Calculated properties

compound, case, functional, remark, result
defect complex V_O + 2 H near the heterointerface of an amorphous SiO2 film on amorphous InGaZnO4, 1.6 Å into the amorphous SiO2 from interface 1, HISS, one site in one model; one charge is only metastable; includes a wider rearrangement of the stack; its depth differs with its charge; the same calculation in HSE06 missed its lab check, transition level above valence band of amorphous InGaZnO4 (+2/+1) 7.93 eV; transition level above valence band of amorphous InGaZnO4 (+2/0) 4.13 eV
defect complex V_O + 2 H near the heterointerface of an amorphous Al2O3 film on amorphous InGaZnO4, 0.4 Å into the amorphous Al2O3 from interface 2, TASK, one site in one model; the passivant doesn't stay bonded at the defect; includes a wider rearrangement of the stack; an unsure charge correction; the same calculation in HSE06 missed its lab check, transition level above valence band of amorphous InGaZnO4 (+4/+2) 2.02 eV